crystal & space group & system & method & remark & result \\
\hline
Sc5As4Se & Immm & neutral Sc vacancy (site 1 of 3), 30-atom cell & r²SCAN & - & average outward displacement of the defect's nearest neighbors 0.015 angstrom; largest displacement of a host atom 0.062 angstrom \\
In3As2Sb & Pmm2 & neutral In vacancy (site 3 of 4), 24-atom cell & r²SCAN & - & average outward displacement of the defect's nearest neighbors -0.649 angstrom; largest displacement of a host atom 2.366 angstrom \\
rhombohedral Rb$_4$SeTe & R$\bar{3}$m, No. 166 & Se$_{Te}$ (q = 0), calculated in a cell of 24 atoms & r²SCAN & - & average outward displacement of the defect's nearest neighbors -0.105 angstrom; largest displacement of a host atom 0.109 angstrom \\
orthorhombic Fe$_{14}$GeMn & Cmmm, No. 65 & V$_{Fe}$ (q = 0) (site 3 of 6), calculated in a cell of 32 atoms & r²SCAN & - & average outward displacement of the defect's nearest neighbors -0.114 angstrom; largest displacement of a host atom 0.159 angstrom \\
cubic CoGaSc$_2$ & Fm$\bar{3}$m, No. 225 & V$_{Co}$ (q = 0), calculated in a cell of 32 atoms & r²SCAN & not the ground state & average outward displacement of the defect's nearest neighbors 0.000 angstrom; largest displacement of a host atom 0.016 angstrom \\
tetragonal Nb$_6$WZn & I4/mmm, No. 139 & V$_{W}$ (q = 0), calculated in a cell of 32 atoms & r²SCAN & - & average outward displacement of the defect's nearest neighbors -0.046 angstrom; largest displacement of a host atom 0.074 angstrom \\
cubic AlPt$_7$ & Fm$\bar{3}$m, No. 225 & V$_{Pt}$ (q = 0) (next to 2 Al and 10 Pt), calculated in a cell of 32 atoms & r²SCAN & - & average outward displacement of the defect's nearest neighbors -0.071 angstrom; largest displacement of a host atom 0.087 angstrom \\
Cd5HgS4Se2 & P3m1 & neutral S vacancy (site 4 of 4), 36-atom cell & r²SCAN & - & average outward displacement of the defect's nearest neighbors -0.375 angstrom; largest displacement of a host atom 0.821 angstrom \\
tetragonal Nb$_2$PdZr$_2$ & I4/mmm, No. 139 & Zr$_{Pd}$ (q = 0), calculated in a cell of 25 atoms & r²SCAN & - & average outward displacement of the defect's nearest neighbors 0.057 angstrom; largest displacement of a host atom 0.114 angstrom \\
La3LuO6 & Pm & neutral O vacancy (site 2 of 6), 30-atom cell & r²SCAN & - & average outward displacement of the defect's nearest neighbors 0.006 angstrom; largest displacement of a host atom 0.462 angstrom \\
tetragonal BaP$_2$RhRu & I$\bar{4}$m2, No. 119 & V$_{Ru}$ (q = 0), calculated in a cell of 25 atoms & r²SCAN & - & average outward displacement of the defect's nearest neighbors -0.065 angstrom; largest displacement of a host atom 0.087 angstrom \\
tetragonal AlNaSe$_2$ & I$\bar{4}$2d, No. 122 & V$_{Se}$ (q = 0), calculated in a cell of 32 atoms & HSE06 & - & average outward displacement of the defect's nearest neighbors -0.529 angstrom; largest displacement of a host atom 0.791 angstrom \\
hexagonal CuSc$_6$Te$_2$ & P$\bar{6}$2m, No. 189 & V$_{Te}$ (q = 0), calculated in a cell of 27 atoms & r²SCAN & - & average outward displacement of the defect's nearest neighbors -0.005 angstrom; largest displacement of a host atom 0.064 angstrom \\
orthorhombic HMnNiO$_3$ & Cmc2$_1$, No. 36 & V$_{Mn}$ (q = 0), calculated in a cell of 24 atoms & r²SCAN & - & average outward displacement of the defect's nearest neighbors 0.135 angstrom; largest displacement of a host atom 0.326 angstrom \\
orthorhombic B$_4$CoFe$_7$ & Amm2, No. 38 & Co$_{Fe}$ (q = 0) (site 5 of 5), calculated in a cell of 36 atoms & r²SCAN & - & average outward displacement of the defect's nearest neighbors -0.009 angstrom; largest displacement of a host atom 0.035 angstrom \\
hexagonal NiPb$_3$Y$_5$ & P6$_3$/mcm, No. 193 & Y$_{Pb}$ (q = 0), calculated in a cell of 36 atoms & r²SCAN & doubtful: the result may have an error that comes from the set-up or the analysis & average outward displacement of the defect's nearest neighbors -0.025 angstrom \\
Cs2SnHgBr6 & Fm-3m & neutral Sn vacancy, 40-atom cell & r²SCAN & - & average outward displacement of the defect's nearest neighbors 0.244 angstrom; largest displacement of a host atom 0.244 angstrom \\
cubic AlCuIrMg & F$\bar{4}$3m, No. 216 & Ir$_{Cu}$ (q = 0), calculated in a cell of 32 atoms & r²SCAN & - & average outward displacement of the defect's nearest neighbors -0.011 angstrom; largest displacement of a host atom 0.039 angstrom \\
monoclinic Al$_2$AsIn$_3$Sb$_4$ & C2, No. 5 & V$_{Al}$ (q = 0), calculated in a cell of 30 atoms & r²SCAN & - & average outward displacement of the defect's nearest neighbors -0.276 angstrom; largest displacement of a host atom 0.380 angstrom \\
tetragonal Cu$_2$MnSe$_4$Si & I$\bar{4}$2m, No. 121 & V$_{Cu}$ (q = 0), calculated in a cell of 32 atoms & r²SCAN & - & average outward displacement of the defect's nearest neighbors -0.098 angstrom; largest displacement of a host atom 0.113 angstrom \\
cubic AgAuMgZr & F$\bar{4}$3m, No. 216 & V$_{Zr}$ (q = 0), calculated in a cell of 32 atoms & r²SCAN & - & average outward displacement of the defect's nearest neighbors -0.373 angstrom; largest displacement of a host atom 0.883 angstrom \\
HfTi3O8 & Cm & neutral O vacancy (site 5 of 8), 36-atom cell & r²SCAN & - & average outward displacement of the defect's nearest neighbors -0.045 angstrom; largest displacement of a host atom 0.117 angstrom \\
rhombohedral Ge$_2$O$_6$SnZn & R3, No. 146 & V$_{Zn}$ (q = 0), calculated in a cell of 40 atoms & r²SCAN & - & average outward displacement of the defect's nearest neighbors 0.141 angstrom; largest displacement of a host atom 0.390 angstrom \\
GaAl3As2Sb2 & R3m & neutral Ga-on-Sb antisite (next to 3 Al and 1 Ga), 32-atom cell & r²SCAN & - & average outward displacement of the defect's nearest neighbors -0.115 angstrom; largest displacement of a host atom 0.128 angstrom \\